First-principles data

DFT (r2SCAN) predicts that La5Y3S8 (R-3m) has a number of 5d electrons per lanthanum atom in filled states of 2.2, a number of 4f electrons per lanthanum atom in filled states of 0.2, an E$_{F}$-referenced center of mass of the occupied La 4f partial DOS of -2.44 eV, a number of 4d electrons per yttrium atom in filled states of 2.0, a number of 3p electrons per sulfur atom in filled states of 4.5 and an E$_{F}$-referenced center of mass of the occupied S 3p partial DOS of -4.96 eV.

r2SCAN+rVV10 gives the potassium calcium thulium bromide KCaTmBr$_{6}$ (P$\bar{3}$1c) an in-plane (ab) electron effective mass of 2.3 mₑ and an electron effective mass along c of 8.2 mₑ.

r2SCAN+rVV10 predicts that the actinium indium selenide AcInSe$_{3}$ (C2/m) has an In–Se nearest-neighbor distance of 2.55 angstrom and an Ac–Se nearest-neighbor distance of 3.17 angstrom.

r2SCAN+rVV10 gives C$_{18}$H$_{54}$B$_{2}$P$_{2}$Si$_{4}$ (P$\bar{1}$) an elastic constant C$_{11}$ of 20.4 GPa, an elastic constant C$_{12}$ of 3.5 GPa, an elastic constant C$_{13}$ of 5.5 GPa, an elastic constant C$_{22}$ of 20.1 GPa, an elastic constant C$_{23}$ of 6.3 GPa and an elastic constant C$_{33}$ of 16.9 GPa.